Q: What does RPBE//r²SCAN+rVV10 give for the etch step (*Ge)2(*GeBr)GeBr + MeOH(g) → (*Ge)2(*GeBr)Ge(OCH3) + HBr(g) (MeOH replacing Br) on (2×1) Ge(100) with one bromine atom chemisorbed on each atom of the surface dimers (simulation box with 1.28 nm² in-plane area) (remark: not checked against measurements)?
A: The adsorption energy before reaction (negative if bound) is 0.07 eV, the reaction energy (from the separated reactants to the separated products) is 0.72 eV, the reaction energy (from the separated reactants to the adsorbed products, before desorption) is 0.89 eV and the desorption energy of the gaseous product is -0.17 eV.

Q: What does PBEsol on r²SCAN+rVV10 geometries give for a freestanding (011)-oriented HfO2 thin film 8 cation layers thick, cut from the ferroelectric orthorhombic Pca2_1 phase (bulk P along [001], NH3 surface density of 1 per 37 Å² on each of the two faces) (remark: not checked against measurements; includes the effect of the field from its faces' net charge; the bare film is only metastable; it may have no barrier to the lower form; only metastable)?
A: The energy change from the bare film (per NH3 taken up, negative if favorable) is -1.287 eV.

Q: What does DD-PBE0 on r²SCAN geometries give for interstitially incorporated Ru in amorphous CaMgSi2O6 (total charge +2, sample mean over the set of cells) (remark: not checked against measurements; a learned potential made the glass; a lower path may be missing)?
A: The barrier to migrate 10 Å from its lowest site is 2.67 eV.

Q: What does RPBE on rescaled rev-vdW-DF2 geometries give for an interstitial O atom in the subsurface layers of the Si/Ti-terminated TiSi(210) slab (axes b < c < a, 1.0 O atoms/nm², most stable site up to 2.15 Å deep) (remark: the same calculation in rev-vdW-DF2 missed its lab check on pure metals; a host atom moved far off its site)?
A: The absorption energy (O taken from gaseous H2O minus H2, negative if exothermic) is 0.38 eV and the energy relative to O on the surface is 1.60 eV.

Task: estimate the PBEsol (partly with r²SCAN force constants) + T-matrix and Boltzmann transport result for interstitial Mg in wurtzite AlN (P63mc) (neutral, 1e20 defects/cm³, averaged over directions) (remark: the same calculation in r2SCAN missed its lab check).
Answer: lattice thermal conductivity at 300 K (with only the defect's force-constant change, as if it had no mass) 108 W/(m K)

Task: estimate the rev-vdW-DF2 result for the band of the antisymmetric Ru-O stretch of O bonded to Pt and Ru (one mode per cell) at the reacting site after the step RuO4 → RuO3* + O* on clean Pt(111) (computational cell 1.1 nm² in area) (remark: the product may have lower forms).
Answer: mean length of the stretching bonds 1.792 Å

Task: estimate the RPBE ΔSCF on r²SCAN+rVV10 geometries result for a surface Pd atom (bonded to 9 Pd, and to C of the adsorbate; 0.2 Å above the adsorbate-free surface's top heavy atom; one of 2 alike) beside reacted GaEt3 (split into C2H5Ga (on Pd) and 2 × C2H5 (on Pd)) on clean Pd(111) (0.95 nm⁻² coverage) (remark: its lab check passed, but had no case like this; other products may be lower).
Answer: core-level Pd 3d5/2 binding energy (from the Fermi level, calibrated to one measured line) 335.82 eV and core-level Pd 3d5/2 binding-energy shift (relative to the substrate's own line) 0.74 eV

Q: What does transition-state theory with Eckart tunneling on r²SCAN-D4//ωB97X-D3(BJ) give for the gas-phase reaction Zn(C2H5)(NH2) + NH3 → Zn(NH2)2 + C2H6 (remark: the same calculation in ωB97M-V missed its lab check on rates)?
A: The log10 of the rate constant in cm³ molecule⁻¹ s⁻¹ (100 °C, high-pressure limit) is -25.8, the log10 of the rate constant in cm³ molecule⁻¹ s⁻¹ (200 °C, high-pressure limit) is -23.4, the log10 of the rate constant in cm³ molecule⁻¹ s⁻¹ (300 °C, high-pressure limit) is -21.7 and the log10 of the rate constant in cm³ molecule⁻¹ s⁻¹ (400 °C, high-pressure limit) is -20.4.

Q: What does harmonic transition-state theory on r²SCAN+rVV10//rev-vdW-DF2 give for Ta(CH3)3Cl2* dissociation to Ta(CH3)2Cl2* and CH3* on the Si-terminated TaSi2(10-12) surface at a precoverage of 6.5 I nm⁻² (slab area 1.53 × 10⁻¹⁴ cm² per cell) (remark: the same calculation in rev-vdW-DF2 missed its lab check on clean surfaces' barriers; the surface itself rearranges; an adsorbed state may be short-lived; the layer rearranges into a higher form than its reference, and a lower one may exist; the search may have missed a lower arrangement of the layer; only an estimate, as no saddle converged; may be too fast, as any rise to the separated fragments isn't counted)?
A: The log10 of the forward rate constant in s⁻¹ (200 °C) is -9.1, the log10 of the forward rate constant in s⁻¹ (300 °C) is -5.8 and the log10 of the forward rate constant in s⁻¹ (400 °C) is -3.4.

Q: What does HSE06 (partly with r²SCAN force constants) + T-matrix and Boltzmann transport give for Ag_{Zn} in wurtzite ZnO (defects of charge -1, no scattering by free electrons or holes, mean over crystal directions) (remark: the same calculation in r2SCAN missed its lab check on dopants that give free carriers; the defect's scattering is probably a little low)?
A: The threshold defect concentration (lowering the lattice thermal conductivity at 300 K by 10%) is 6.1e+18 cm⁻³ and the threshold defect concentration (lowering the lattice thermal conductivity at 300 K by 50%) is 1.4e+20 cm⁻³.

Task: estimate the HISS result for interstitial C near the polar-face SiO2/4H-SiC interfaces, model 3 (d = 4.9 Å into a-SiO2, interface 1 (4H-SiC Si face, (0001)), 1O+1Si bonded at charge +2, 1O+2Si bonded at charge -1) (remark: one site in one model; shallow levels aren't counted; includes a wider rearrangement of the stack; the defect moves or rebonds away from this site; its depth differs with its charge).
Answer: stable charge with the Fermi level at the VBM of 4H-SiC 2 e and stable charge with the Fermi level at the CBM of 4H-SiC -1 e

Task: estimate the r²SCAN+rVV10 result for an N atom (in C6H19N3OTa; bonded to 2 C and Ta) of the adsorbed product of the step O-Ta(NMe2)4* + H2O → O-Ta(NMe2)3(OH)* + HNMe2 (earlier: Ta(NMe2)5 binds at O-H and loses NMe2 as HNMe2) on hydroxylated hexagonal La2O3(0001) surface at a coverage of 10.0 OH nm⁻² (0.83 nm⁻² coverage) (remark: one of several forms of this termination; the surface is metastable, as it has a lower form; the product may have lower forms).
Answer: shortest bond length N-C 1.44 Å, longest bond length N-C 1.45 Å, bond length N-Ta 2.09 Å and height above the adsorbate-free surface's top heavy atom 2.9 Å